We ran PBE on rock-salt lanthanum bismuthide (keeping the LaSb lattice) and found that its density of states within about 0.2 eV of the Fermi energy is 0.162 states/eV per atom, its ⟨v_F⟩ is 5.638 10⁵ m/s, its Hill-averaged shear modulus G_H is 28.46 GPa, its VRH-averaged elastic modulus E is 73.25 GPa, its c11 is 143.7 GPa and its c12 is 14.14 GPa.
When NbMoCr2N2 (P4mm) is calculated with PBE (remark: doubtful: the average over energy may be far from the value at the Fermi level itself, and can even change the other way), the density of states within about 0.2 eV of the Fermi energy is 0.428 states/eV per atom.
We ran PBEsol on NbVO4 (Cmmm) (uniaxial strain ε = -2.4% along [100]) and found that its density of states within about 0.2 eV of the Fermi energy is 0.662 states/eV per atom, its spin polarization P close to the Fermi level is 85.78 %, its maximum spin magnetic moment on a single atom is 1.533 Bohr magnetons, its total energy per atom referenced to zero strain is 9.456 meV/atom and its applied uniaxial stress (σ > 0 for tension) is -10.04 GPa.
We ran rev-vdW-DF2 on PtWSe4 (P2/m) and found that its density of states within about 0.2 eV of the Fermi energy is 0.515 states/eV per atom.
We ran PBEsol on ordered Zr0.5Ti0.5N (R-3m) and found that its density of states within about 0.2 eV of the Fermi energy is 0.386 states/eV per atom and its ⟨v_F⟩ is 6.961 10⁵ m/s.
We ran PBE on gallium(III) arsenide (P63/mmc) and found that its density of states within about 0.2 eV of the Fermi energy is 0.448 states/eV per atom and its relative energy vs. the sphalerite-type polymorph is 335.2 meV/atom.
When a sheet of GeMoO3 is calculated with PBEsol, the density of states within about 0.2 eV of the Fermi energy is 0.605 states/eV per atom.
When TiTaN2 (P3m1) (+0.8% biaxial strain in the (0001) plane) is calculated with r2SCAN, the density of states within about 0.2 eV of the Fermi energy is 0.664 states/eV per atom, the ⟨v_F⟩ is 2.856 10⁵ m/s, the total energy per atom referenced to zero strain is 1.252 meV/atom and the ⟨σ_∥⟩ (tension positive) is 2.280 GPa.
When VTiHfN3 (I4mm) ((001) in-plane biaxial strain of +0.5%) is calculated with PBEsol, the density of states within about 0.2 eV of the Fermi energy is 0.526 states/eV per atom, the total energy per atom referenced to zero strain is 1.029 meV/atom and the ⟨σ_∥⟩ (tension positive) is 3.496 GPa.
When TaCaO3 (Pm-3m) (uniaxial strain ε = -0.75% along [110]) is calculated with PBE, the density of states within about 0.2 eV of the Fermi energy is 0.226 states/eV per atom.
We ran PBEsol on Nb6CN2 (P312) and found that its density of states within about 0.2 eV of the Fermi energy is 0.337 states/eV per atom.
We ran PBEsol on Ni4AlAs3 (P-6m2) (-1.5% uniaxial strain along [0001]) and found that its density of states within about 0.2 eV of the Fermi energy is 0.535 states/eV per atom, its total energy per atom referenced to zero strain is 1.656 meV/atom and its applied uniaxial stress (σ > 0 for tension) is -2.701 GPa.
We ran PBE+SOC on Pb4InPdY2 (P4/mmm) and found that its density of states within about 0.2 eV of the Fermi energy is 0.499 states/eV per atom.
We ran PW91 on PdFe3 (P-6m2) and found that its density of states within about 0.2 eV of the Fermi energy is 1.198 states/eV per atom, its ⟨v_F⟩ is 2.346 10⁵ m/s, its spin polarization P close to the Fermi level is -73.03 % and its maximum spin magnetic moment on a single atom is 2.764 Bohr magnetons.
When fluorite-type titanium dihydride (external pressure of 3 GPa) is calculated with LDA, the density of states within about 0.2 eV of the Fermi energy is 0.545 states/eV per atom and the ⟨v_F⟩ is 1.997 10⁵ m/s.
We ran PBE+D3(BJ) on TlI3 (I4/mmm) (remark: doubtful) and found that its density of states within about 0.2 eV of the Fermi energy is 0.595 states/eV per atom and its ⟨v_F⟩ is 7.073 10⁵ m/s.
We ran r2SCAN on Zr2HF (P-4m2) and found that its density of states within about 0.2 eV of the Fermi energy is 0.460 states/eV per atom and its ⟨v_F⟩ is 3.500 10⁵ m/s.
We ran PBEsol on InPt2YAs (P4/nmm) (keeping the YPt2InSb lattice) and found that its density of states within about 0.2 eV of the Fermi energy is 0.621 states/eV per atom.
We ran PBE on AuNaTe (Cmcm) (keeping the CuAuTe lattice) and found that its density of states within about 0.2 eV of the Fermi energy is 0.064 states/eV per atom.
We ran PBE+D3(BJ) on InSbTe3 (R3m) (-1% uniaxial strain along [11-20]) (remark: doubtful) and found that its density of states within about 0.2 eV of the Fermi energy is 0.176 states/eV per atom.
When TiWSi2 (Pmm2) is calculated with PBE, the density of states within about 0.2 eV of the Fermi energy is 0.409 states/eV per atom and the ⟨v_F⟩ is 5.862 10⁵ m/s.
We ran PBE on GaSbSeTe2 (Imm2) and found that its density of states within about 0.2 eV of the Fermi energy is 0.378 states/eV per atom.
We ran r2SCAN+rVV10 on TaNb2TiC4 (P2/m) (uniaxial strain ε = +2.4% along [010]) and found that its density of states within about 0.2 eV of the Fermi energy is 0.338 states/eV per atom, its total energy per atom referenced to zero strain is 9.726 meV/atom and its applied uniaxial stress (σ > 0 for tension) is 11.52 GPa.
We ran PBE on Ti3AlC (Pm-3m) (at 4 GPa) and found that its density of states within about 0.2 eV of the Fermi energy is 0.561 states/eV per atom.